Task: estimate the r2SCAN+rVV10 result for the reaction Ru(chd)(CO)3 → Ru(chd)(CO)2* + CO* (with further changes of bonds; Ru(chd)(CO)3 = tricarbonyl(1,3-cyclohexadiene)ruthenium) on clean (001) surface of C54-type TiSi$_{2}$ (simulation cell cross-section 1.57 nm²) (remark: other bonds change too; the slab has a lower form).
Answer: d$_{TS}$(Ru–C) of the bond cleaved in the reaction 2.83 Å, lower limit of the transition-state imaginary frequency 156 1/cm and zero-point energy correction to the transition-state energy relative to the separated reactants -0.05 eV